DFT results

Within LDA, MnNiS$_{2}$ (Imma, no. 74) is found to have a net magnetic moment μ of 0.79 Bohr magnetons per atom.

MnRu$_{2}$Al (I4/mmm, no. 139) (lattice parameters set to MnFe$_{2}$Al values) was studied in PBEsol, where its net magnetic moment μ equals 0.00 Bohr magnetons per atom.

Within PBEsol, Li$_{2}$MnNb$_{3}$O$_{8}$ (R3m, no. 160) is found to have a net magnetic moment μ of 0.15 Bohr magnetons per atom.

Within LDA, W$_{3}$VS$_{7}$Se (P3m1, no. 156) (under biaxial strain of +2.4% in the (0001) plane, other dimensions fixed) is found to have a net magnetic moment μ of 0.05 Bohr magnetons per atom.

CaV$_{2}$P$_{2}$O$_{10}$ (Fdd2, no. 43) was studied in r2SCAN, where its net magnetic moment μ equals 0.13 Bohr magnetons per atom.

Within PBEsol, FeCoNi$_{2}$ (Pmma, no. 51) is found to have a net magnetic moment μ of 1.38 Bohr magnetons per atom.

VSSe (P-3m1, no. 164) was studied in PBE+D3(BJ), where its net magnetic moment μ equals 0.28 Bohr magnetons per atom.

Within PBE, a sheet of WVS2Te2 (+3% biaxial strain in its plane) is found to have a net magnetic moment μ of 0.00 Bohr magnetons per atom.

Within optB86b-vdW, CaPdCoAs₂ (P4̄m2, No. 115) is found to have a net magnetic moment μ of 0.00 Bohr magnetons per atom.

MnB2 (P6/mmm) (-3.6% biaxial strain in the (11-20) plane, other dimensions held) was studied in AM05 (remark: not the ground state), where its net magnetic moment μ equals 0.55 Bohr magnetons per atom. As measured, unstrained MnB2 (AlB2 type, P6/mmm) has a saturation moment per atom of 0.0833 μB (bulk magnetic measurements).

Within PBE+U, Sr$_{5}$V$_{3}$Cr$_{2}$O$_{15}$ (P-3m1, no. 164) is found to have a net magnetic moment μ of 0.04 Bohr magnetons per atom.

Co$_{2}$Pt$_{3}$Al$_{5}$ (Cmmm, no. 65) (lattice parameters set to Co$_{2}$Ni$_{3}$Al$_{5}$ values) was studied in PBEsol, where its net magnetic moment μ equals 0.04 Bohr magnetons per atom.